First-principles data

We ran transition-state theory on HSE06-D3(BJ)//r²SCAN+rVV10 on the reaction In-O-H* + SiCl4 → In-O-SiCl3* + HCl (next cycle's ligand exchange; following O-H* + InMe3 → O-InMe2* + CH4 and then O-InMe2* + H2O → O-InMe(OH)* + CH4 and then O-InMe(OH)* + H2O → O-In(OH)2* + CH4; the grafted In is bonded to one O and one OH of the surface) on α-cristobalite SiO2(101) with 4.9 single silanols per nm² (1.63 nm² cell) (remark: r2SCAN+rVV10 missed its lab check on barriers; a lower path may exist; other bonds change too; the starting surface has a lower form) and found that its log10 of the rate constant of crossing the barrier in s⁻¹ (from an intermediate, 300 °C) is 2.6 and its log10 of the rate constant of crossing the barrier in s⁻¹ (from an intermediate, 400 °C) is 4.0.